DFT results

[HSE06] NaGaSb4 (Pnma): calculated energy gap = 0.53 eV
[r²SCAN] orthorhombic DyNaF₄ (Pnma, orthorhombic): shear elastic modulus = 42 GPa, Young's modulus = 107 GPa
[r²SCAN] hexagonal NbKTe₂ (P6₃/mmc, hexagonal), (101̄2)-oriented surface: surface energy per unit area = 0.36 J/m2
[r²SCAN] tetragonal MoTbN₃ (I4₁, tetragonal): mean atomic volume = 13.5 Å3/atom
[Boltzmann equation in PET-MAD, on a structure that the potential relaxed and DFT didn't] orthorhombic GaOs₂ReGe₄ (Pnn2, orthorhombic), temperature: 300: average phonon thermal conductivity at 300 K from Boltzmann transport with an ML potential = 1.56 W/m-K, phonon thermal conductivity κph in the direction where it is lowest, from the Boltzmann equation with an ML potential at 300 K = 1.25 W/m-K, ratio of κL along the most conductive direction to that along the least conductive at 300 K (Boltzmann transport, ML interatomic potential) = 1.42, Tr(κL)/3 of the isotope-pure crystal at 300 K from the phonon Boltzmann equation with an ML interatomic potential = 1.57 W/m-K, MLIP-predicted mean relative line width of the phonon modes at 300 K from the Peierls-Boltzmann equation = 2.68 %, coherence fraction κC/κL at 300 K (MLIP, BTE) = 30.26 %
[r²SCAN] trigonal Ti₄P₃S (P3̄m1, trigonal): volumetric mass density = 4.28 g/cm^3, cohesive energy Ec = 5.33 eV/atom, electronic density of states at the Fermi level N(EF) = 0.409 per eV per atom
[r²SCAN] hexagonal TaNaO₂ (P6₃/mmc, hexagonal): enthalpy of formation = -2.44 eV/atom
[r2SCAN's bands fitted to HSE06's (with spin-orbit coupling)] KNaAl2Sb8 (P21/m): band gap used in the calculation (HSE06 with spin-orbit coupling) = 0.66 eV
[r2SCAN, with independent particles] orthorhombic Al₂MoWB₂ (Amm2, orthorhombic): extinction coefficient k of the film at 365 nm = 2.45, film refractive index at 365 nm = 3.95
[HSE06] orthorhombic GaCdTlCs₂Te₄ (P2₁2₁2₁, orthorhombic): magnetic moment = 0.00 Bohr magnetons per atom
[revTPSS] Y2InSi2 (P4/mbm): volumetric mass density = 5.46 g/cm^3, electronic density of states at the Fermi level N(EF) = 0.30 per eV per atom
[HSE06] (NO)(BF3)(B2F7) (P1): calculated minimum direct energy gap = 5.28 eV